Computed values

[r²SCAN] amorphous InGaZnO4, O atom (bonded to 2 In and 1 Ga; 3.59 Å from the defect) at an O vacancy (charge +2; the missing O was bonded to 2 In and 2 Zn; nearest metals Zn at 2.2 Å, In at 2.3 Å, In at 2.4 Å, Zn at 2.5 Å and Zn at 3.4 Å) (remark: not checked against measurements; a learned potential made the glass; without the cell's charged background, about 0.2 eV higher per unit of positive charge; with the core hole its sign may differ): initial-state O 1s core-level binding energy shift relative to the O average in the defect-free film = -0.43 eV, initial-state ΔBE(O 1s) vs. the same atom without the defect = 0.16 eV